Computed values

Al2Si2O7 (C2/c), oxygen-site nitrogen (N_O), site 8f at 0.22 0.27 0.37 | r²SCAN with HSE06 band edges (remark: further charges may be stable) | emission width at 300 K (electron capture at charge 0): 0.86 eV
Sc4C3 (I-43d), carbon-site boron (B_C) | r²SCAN with HSE06 band edges | transition level above valence band (0/-1): 0.00 eV | transition level below conduction band (0/-1): 1.01 eV
graphite (C) (P63/mmc), sulfur dissolved at low concentration | r²SCAN+rVV10 (remark: it replaces C) | heat of solution from its element: 4.19 eV | heat of solution at saturation: 4.19 eV | change of volume: 6.1 Å³ per solute atom | strongest binding with a neighbouring vacancy: 4.55 eV
β-Si3N4 (P63/m), carbon–vacancy defect pair (C_Si–V_Si) | hybrid DFT (HSE06) (remark: C_Si–v_Si(-4) may not be converged; C_Si–v_Si can rearrange into a lower defect) | net spin moment (charge -4): 0 μB